First-principles data

Compound; Space group; System; Method; Remark; Result
triclinic C7H5NO5; P-1, no. 2; +0.8% (100) biaxial strain; rVV10; -; "hole mass (harmonic mean over directions) 2.781 m_e; energy relative to the unstrained cell 0.094 meV/atom; mean in-plane stress, positive in tension 0.203 GPa"
Al2WO6; P-31m; -; r2SCAN; -; hole mass (harmonic mean over directions) 0.823 m_e
monoclinic BiCrI6; C2, no. 5; -; rVV10; doubtful; hole mass (harmonic mean over directions) 1.718 m_e
monoclinic Dy2Si2O7; C2/m, no. 12; -; HSE12; -; "hole mass (harmonic mean over directions) 1.527 m_e; largest spin moment on one atom 4.939 μB"
SnPbGe4Si10; Amm2; +0.75% biaxial strain in the (010) plane; PBEsol; doubtful: the gap is so narrow that the bands may be inverted; hole mass (harmonic mean over directions) 0.139 m_e
orthorhombic C2H3P; Cmc2_1, no. 36; -; vdW-DF-cx; -; hole mass (harmonic mean over directions) 2.277 m_e
ilmenite-type ZnSnO3; -; under 10 GPa pressure; PBEsol; -; hole mass (harmonic mean over directions) 2.584 m_e
Li2HgSiSe4; I-42m; -; r2SCAN; -; "hole mass (harmonic mean over directions) 1.315 m_e; shear modulus (Hill average) 16.38 GPa; Young's modulus (Hill average) 42.97 GPa; elastic constant C11 57.22 GPa; elastic constant C12 36.77 GPa"
orthorhombic ordered SnS0.2Te0.8; Imm2, no. 44; -; r2SCAN; doubtful: the gap is so narrow that the bands may be inverted; hole mass (harmonic mean over directions) 0.060 m_e
monoclinic Bi2In2Sb2S9; C2/m, no. 12; -; r²SCAN+D3(BJ); -; hole mass (harmonic mean over directions) 0.647 m_e
C8H6S2; P21/c; +0.75% uniaxial strain along [001]; PBEsol+D3(BJ); -; hole mass (harmonic mean over directions) 4.940 m_e
triclinic C4H4TlI3N2; P-1, no. 2; under uniaxial strain of -0.75% in the [010] direction; r²SCAN+D3(BJ); doubtful; hole mass (harmonic mean over directions) 3.112 m_e